{"formula": "reaction cyclo[C(CH2CH3)(SiCl)CHCHCHCH]* → (EtCp)* + SiCl* on Ni/Si-terminated NiSi(010) (axes b < a < c)", "xc": "harmonic transition-state theory on RPBE//rev-vdW-DF2", "log10 k_fwd (s⁻¹) at 200 °C": 5.6, "log10 k_fwd (s⁻¹) at 300 °C": 6.9, "log10 k_fwd (s⁻¹) at 400 °C": 7.9, "log10 kb (s⁻¹ per site, unit coverages) at 300 °C": 1.2}
{"formula": "HfO2 on Si(001) with an interfacial SiO2 layer", "case": "Si atom (bonded to 1 O at 1.64 Å and 3 Si at 2.43 to 2.56 Å; 1.5 Å from the defect's centre; 0.1 Å into the Si from the Si/SiO2 interface at the channel's lower face) at an O vacancy (charge 0; 1.3 Å into the amorphous SiO2 from the Si/SiO2 interface at the channel's lower face) in a stack", "xc": "r2SCAN ΔSCF on HSE06 geometries", "remark": "atoms' shifts narrowly missed their lab check; one small model of the interface; the frozen core made Si's shifts 12% too large in test molecules", "defect-induced shift in the Si 2p binding energy of the same atom [eV]": -0.60}
{"formula": "cubic Al2Pd", "sg": "Fm-3m", "xc": "RPBE", "remark": "not checked against measurements", "ρ₀ × λ, isotropic constant electron mean free path [×10⁻¹⁶ Ω m²]": 8.04}
{"formula": "Mg+Ta co-substituted rocksalt AlN (cation-site fractions: 4.17% Mg, 2.08% Ta)", "case": "no applied stress, one SQS realization with cell contents Al45Mg2TaN48", "xc": "r2SCAN+rVV10", "average Bader charge of Al [e]": 2.54, "average Bader charge of Ta [e]": 2.68, "average Bader charge of Mg [e]": 1.71, "average Bader charge of N [e]": -2.51}
{"formula": "dipolar dissociation (DD) channel e⁻ + SiF3O → O⁻ + [SiF3]⁺ + e⁻ (gas phase)", "xc": "ωB97M-V//ωB97X-D3(BJ)", "remark": "not checked against measurements", "thermodynamic threshold energy at 0 K [eV]": 12.55}
{"formula": "gaseous InH(OH2)", "case": "name: aquahydridoindium", "xc": "ωB97X-D3(BJ)", "ZPE correction [eV]": 0.766, "lowest harmonic vibrational frequency [1/cm]": 160, "largest harmonic wavenumber [1/cm]": 3918}
{"formula": "amorphous Al2O3 with 7.2 OH per nm²", "case": "HfCl4 adsorbed on a full inhibitor layer of ethanol (bound by EtOH + OH* → C2H5O* + H2O; 5.4 per nm²), 1.11 nm² cell, gas at 10 Pa", "xc": "transition-state theory on ωB97M-V//r2SCAN+rVV10", "remark": "not checked against measurements; one patch of a glass that a learned potential made; the slab has a lower form; with estimated vibrations", "log10(equilibrium coverage) of the molecularly adsorbed species at 250 °C, as a fraction of sites and with reactions neglected": -2.4}
{"formula": "anatase TiO2 with 1 Pb for Ti and 1 O vacancy in 16 formula units", "case": "lowest arrangement found, stress-free, space group Pm, the ideal anatase cell's axes a ≤ b", "xc": "PBEsol on r2SCAN+rVV10 geometries", "remark": "this method missed its lab check", "electronic dielectric constant along a": 6.60, "high-frequency dielectric constant along b": 6.79, "ε∞ along c": 6.20}
{"formula": "the aqueous cleavage of the Sn-O bond of Sn(OH)3-OSn(OH)2CH3 (a cluster model of a tin-oxo resist) by F⁻", "case": "3 further explicit waters, etchant at 1 mol/L, a path on which the metal first binds the new group", "xc": "ωB97M-V/SMD//B3LYP-D4", "remark": "this method missed its lab check; the metal has fewer neighbors than in many solids, so may react far more easily than its film; the metal may hold too few waters; ωB97M-V's barriers on metals are below measured ones; forms with a further bridge, which can be much lower, were left out", "Δ‡G at 25 °C (greatest increase from the reactants or any preceding local minimum) [kJ mol⁻¹]": 50.5, "log10(k_Eyring/s⁻¹) per bond at 25 °C with 1 mol/L etchant": 3.9}
{"formula": "gaseous IrOCl2⁻", "case": "triplet, anion of: dichlorooxoiridium", "xc": "PBE0-D3(BJ)//ωB97X-D3(BJ)", "remark": "the singlet is spin-contaminated, so the true gap is probably about twice this", "singlet energy relative to the triplet (without ZPE) [eV]": 0.22}
{"formula": "reaction Cu(acac)2* → Cu(acac)* + acac* on Al-terminated θ-CuAl2(001) precovered with 1.6 acac per nm²", "case": "1.83 nm² cell, acac: acetylacetonate", "xc": "harmonic transition-state theory on RPBE//rev-vdW-DF2", "remark": "the barrier may be far too high, as the path may not begin at the reactant's lowest pose; the saddle has no imaginary mode on a rigid slab; the surface itself rearranges; may be too fast, as any rise to the separated fragments isn't counted", "log10 of the reactive sticking coefficient at 300 °C, neglecting site blocking by the layer": -10.2}
{"formula": "monoclinic-phase HfO2(001) capacitor with Ti3AlC(001) electrodes", "case": "Al atom (bonded to 12 Ti at 2.82 to 3.06 Å; 4.1 Å into the electrode from the electrode's outer plane) in a stack", "xc": "r2SCAN meta-GGA", "remark": "one small model of the interface; the stack's own moments are left out", "ground-state Bader charge of Al [e]": -1.28}